Simulation summary

At the r2SCAN+rVV10 with HSE06 band edges level, an interstitial N atom (N<sub>i</sub>) in ordered GeSe<sub>0.75</sub>S<sub>0.25</sub> (space group P-1) (an ordered alloy, with the pure elements as reservoirs) (remark: a lower state may be missing; not checked against measurements) shows a midgap formation energy of 1.70 eV and a most stable charge state with the Fermi level at midgap of -1 e.

At the rev-vdW-DF2 with HSE06 band edges level, a Ge-for-As substitution (Ge<sub>As</sub>) in ordered Ga<sub>0.875</sub>Al<sub>0.125</sub>As (space group F-43m) (an ordered alloy, on the 16e site with 4 Ga neighbours at a mean 2.46 Å, with the pure elements as reservoirs) (remark: not checked against measurements) shows a midgap formation energy of 0.91 eV and a most stable charge state with the Fermi level at midgap of -1 e.

At the rev-vdW-DF2 with HSE06 band edges level, an interstitial W atom (W<sub>i</sub>) in ordered In<sub>0.25</sub>Al<sub>0.75</sub>P (space group P-43m) (an ordered alloy, with the pure elements as reservoirs) (remark: a lower state may be missing; not checked against measurements) shows a midgap formation energy of 4.39 eV and a most stable charge state with the Fermi level at midgap of 1 e.

At the rev-vdW-DF2 with HSE06 band edges level, Ru on Ti's site in rhombohedral BaTiO3 (space group R3m) (with the pure elements as reservoirs) (remark: not checked against measurements) shows a midgap formation energy of 6.73 eV and a most stable charge state with the Fermi level at midgap of 1 e.

According to HSE, a Mn-for-Al substitution (Mn<sub>Al</sub>) in ordered Ga<sub>0.25</sub>Al<sub>0.75</sub>P (space group P-43m) (an ordered alloy, with the pure elements as reservoirs) (remark: a hybrid suits this metal reservoir poorly; not checked against measurements) has a midgap formation energy of 0.67 eV, a most stable charge state with the Fermi level at midgap of -1 e, an E<sub>form</sub> at the VBM (q = +1) of 1.12 eV, an E<sub>form</sub> at the VBM (q = 0) of 1.30 eV and an E<sub>form</sub> at the VBM (q = -1) of 1.82 eV.

At the rev-vdW-DF2 with HSE06 band edges level, a Rh-for-Be substitution (Rh<sub>Be</sub>) in wurtzite BeO (with the pure elements as reservoirs) (remark: not checked against measurements) shows a midgap formation energy of 9.61 eV and a most stable charge state with the Fermi level at midgap of 0.00 e.

According to HSE, an interstitial Ru atom (Ru<sub>i</sub>) in 2H-MoTe<sub>2</sub> (with the pure elements as reservoirs) (remark: a lower state may be missing; a hybrid suits this metal reservoir poorly; not checked against measurements) has a midgap formation energy of 1.61 eV, a most stable charge state with the Fermi level at midgap of 0.00 e, an E<sub>form</sub> at the VBM (q = +1) of 1.24 eV, an E<sub>form</sub> at the VBM (q = 0) of 1.61 eV, an E<sub>form</sub> at the VBM (q = -1) of 2.42 eV and an E<sub>form</sub> at the VBM (q = -2) of 3.62 eV.

At the HSE level, a Cr-for-Cd substitution (Cr<sub>Cd</sub>) in cubic CdTe (with the pure elements as reservoirs) (remark: a hybrid suits this metal reservoir poorly; not checked against measurements) shows a midgap formation energy of 0.71 eV, a most stable charge state with the Fermi level at midgap of 0.00 e, an E<sub>form</sub> at the VBM (q = +1) of 0.68 eV, an E<sub>form</sub> at the VBM (q = 0) of 0.71 eV and an E<sub>form</sub> at the VBM (q = -1) of 2.00 eV.

According to HSE, a Nb-for-Al substitution (Nb<sub>Al</sub>) in ordered AlSb<sub>0.5</sub>As<sub>0.5</sub> (space group P-4m2) (an ordered alloy, with the pure elements as reservoirs) (remark: a hybrid suits this metal reservoir poorly; not checked against measurements) has a midgap formation energy of 2.03 eV, a most stable charge state with the Fermi level at midgap of 0.00 e, an E<sub>form</sub> at the VBM (q = +1) of 1.73 eV and an E<sub>form</sub> at the VBM (q = 0) of 2.03 eV.

At the r2SCAN with HSE06 band edges level, Bi on Sb's site in Al8SbAs7 (space group F-43m) (an ordered alloy, with the pure elements as reservoirs) (remark: not checked against measurements) shows a midgap formation energy of 0.77 eV and a most stable charge state with the Fermi level at midgap of 0.00 e.

At the rev-vdW-DF2 with HSE06 band edges level, a P-for-In substitution (P<sub>In</sub>) in ordered In<sub>0.25</sub>Al<sub>0.75</sub>As (space group P-43m) (an ordered alloy, with the pure elements as reservoirs) (remark: not checked against measurements) shows a midgap formation energy of 1.97 eV and a most stable charge state with the Fermi level at midgap of 1 e.

According to HSE, an Au-for-Bi substitution (Au<sub>Bi</sub>) in Aurivillius-phase SrBi<sub>2</sub>Ta<sub>2</sub>O<sub>9</sub> (space group Cmc2<sub>1</sub>) (with the pure elements as reservoirs) (remark: not checked against measurements) has a midgap formation energy of 3.80 eV, a most stable charge state with the Fermi level at midgap of 0.00 e, an E<sub>form</sub> at the VBM (q = +4) of 0.47 eV, an E<sub>form</sub> at the VBM (q = +3) of 0.91 eV, an E<sub>form</sub> at the VBM (q = +2) of 1.86 eV and an E<sub>form</sub> at the VBM (q = 0) of 3.80 eV.

According to r2SCAN with HSE06 band edges, a Ba-for-B substitution (Ba<sub>B</sub>) in zinc-blende BN (with the pure elements as reservoirs) (remark: not converged with the cell's size; not checked against measurements) has a midgap formation energy of 19.46 eV and a most stable charge state with the Fermi level at midgap of -1 e.

According to HSE, an interstitial Au atom (Au<sub>i</sub>) in ferroelectric LiTaO<sub>3</sub> (space group R3c) (with the pure elements as reservoirs) (remark: a lower state may be missing; the guest may have taken a host atom's site; not checked against measurements) has a midgap formation energy of 3.72 eV, a most stable charge state with the Fermi level at midgap of 1 e, an E<sub>form</sub> at the VBM (q = +4) of -5.11 eV, an E<sub>form</sub> at the VBM (q = +3) of -3.28 eV, an E<sub>form</sub> at the VBM (q = +1) of 1.01 eV and an E<sub>form</sub> at the VBM (q = 0) of 6.10 eV.

According to rev-vdW-DF2 with HSE06 band edges, a Mn-for-Sb substitution (Mn<sub>Sb</sub>) in BiSbTe<sub>3</sub> (space group P2/m) (an ordered alloy, with the pure elements as reservoirs) (remark: an unsure finite-size correction; not checked against measurements) has a midgap formation energy of 0.10 eV and a most stable charge state with the Fermi level at midgap of -1 e.

According to HSE, an interstitial H atom (H<sub>i</sub>) in clausthalite (PbSe) (with the pure elements as reservoirs) (remark: not checked against measurements) has a midgap formation energy of 0.99 eV, a most stable charge state with the Fermi level at midgap of 1 e, an E<sub>form</sub> at the VBM (q = +1) of 0.64 eV and an E<sub>form</sub> at the VBM (q = -1) of 1.97 eV.

At the rev-vdW-DF2 with HSE06 band edges level, O on Se's site in Ge4SeS3 (space group P-1) (an ordered alloy, with the pure elements as reservoirs) (remark: not checked against measurements) shows a midgap formation energy of -1.51 eV and a most stable charge state with the Fermi level at midgap of 0.00 e.

At the r2SCAN with HSE06 band edges level, a K-for-Hf substitution (K<sub>Hf</sub>) in HfSiO<sub>4</sub> (space group I4<sub>1</sub>/amd) (with the pure elements as reservoirs) (remark: not checked against measurements) shows a midgap formation energy of 9.13 eV and a most stable charge state with the Fermi level at midgap of -3 e.

According to r2SCAN with HSE06 band edges, a Pd-for-La substitution (Pd<sub>La</sub>) in rhombohedral LaAlO<sub>3</sub> (with the pure elements as reservoirs) (remark: not checked against measurements) has a midgap formation energy of 9.86 eV and a most stable charge state with the Fermi level at midgap of -2 e.

According to rev-vdW-DF2 with HSE06 band edges, an interstitial P atom (P<sub>i</sub>) in rhombohedral Bi<sub>2</sub>Te<sub>3</sub> (space group R-3m) (with the pure elements as reservoirs) (remark: a lower state may be missing; not checked against measurements) has a midgap formation energy of 1.71 eV and a most stable charge state with the Fermi level at midgap of 3 e.

According to rev-vdW-DF2 with HSE06 band edges, a Hf-for-Sb substitution (Hf<sub>Sb</sub>) in orthorhombic Sb<sub>2</sub>Se<sub>3</sub> (on the 4c site with 5 Se neighbours at a mean 2.84 Å, with the pure elements as reservoirs) (remark: not checked against measurements) has a midgap formation energy of -2.46 eV and a most stable charge state with the Fermi level at midgap of 1 e.

According to HSE, an Au-for-Al substitution (Au<sub>Al</sub>) in zinc-blende AlP (with the pure elements as reservoirs) (remark: not checked against measurements) has a midgap formation energy of 3.24 eV, a most stable charge state with the Fermi level at midgap of -1 e, an E<sub>form</sub> at the VBM (q = +1) of 3.20 eV, an E<sub>form</sub> at the VBM (q = 0) of 3.39 eV, an E<sub>form</sub> at the VBM (q = -1) of 4.38 eV and an E<sub>form</sub> at the VBM (q = -2) of 5.98 eV.

At the rev-vdW-DF2 with HSE06 band edges level, an interstitial P atom (P<sub>i</sub>) in ordered Mg<sub>0.5</sub>Zn<sub>0.5</sub>Se (space group P-4m2) (an ordered alloy, with the pure elements as reservoirs) (remark: a lower state may be missing; not checked against measurements) shows a midgap formation energy of 2.76 eV and a most stable charge state with the Fermi level at midgap of 1 e.

At the HSE level, F on S's site in stibnite Sb2S3 (space group Pnma) (on the 4c site with 3 Sb neighbours at a mean 2.75 Å, with the pure elements as reservoirs) (remark: not checked against measurements) shows a midgap formation energy of -2.44 eV, a most stable charge state with the Fermi level at midgap of 1 e, an E<sub>form</sub> at the VBM (q = +1) of -3.36 eV and an E<sub>form</sub> at the VBM (q = -1) of -0.47 eV.